Calculated properties

Task: estimate the r2SCAN on HSE06 geometries result for the Zn-F pair (Zn_Ga–F_N) in wurtzite GaN (charge 0, spin 1/2, about C1 symmetry, nucleus: Ga with 4 N at 1.94 to 1.95 Å, 3.15 Å from the atom with the most spin) (remark: this charge is never the stable one).
Answer: ⁶⁹Ga quadrupole coupling constant 2.36 MHz and N↑ − N↓ in the atom's Voronoi cell 0.010 electrons